compound & space group & case & functional & remark & surface energy [J/m2] \\
\hline
Sc3Zr3In2 & R-3m & (10-11) surface & DFT-r2SCAN & - & 1.39 \\
Pt₆Nb₄Ti₅B₁₈ & R3̄m & (0001)-oriented surface & DFT-r2SCAN & - & 1.55 \\
Hf₅Rb₄O₁₂ & P3̄ & (0001)-oriented surface & r2SCAN+rVV10 & - & 0.37 \\
BiSn₂Ca & Cmcm & (101)-oriented surface & r2SCAN+rVV10 & - & 0.62 \\
Be₄Sr₄Ge₁₉ & I4̄3m & (310)-oriented surface & DFT-r2SCAN & may be polar & 1.01 \\
Zr₄Sc₈Cs₃O₈N₈ & P321 & (0001)-oriented surface & r2SCAN+rVV10 & - & 0.24 \\
CaMg7O8 & Fm-3m & (311) surface & DFT-r2SCAN & - & 1.90 \\
Mo₄TaTi & P4/mmm & (102)-oriented surface & DFT-r2SCAN & - & 3.06 \\
ReAuN₂ & P6̄m2 & (101̄0)-oriented surface & DFT-r2SCAN & - & 2.19 \\
Ir₁₂Co₁₂Mn₂B & P3 & (101̄0)-oriented surface & DFT-r2SCAN & - & 2.38 \\
NaRbGe₂O₅ & Pna2₁ & (001)-oriented surface & DFT-r2SCAN & - & 0.47 \\
ReCuO₄ & P3₁21 & (101̄2)-oriented surface & DFT-r2SCAN & - & 0.22 \\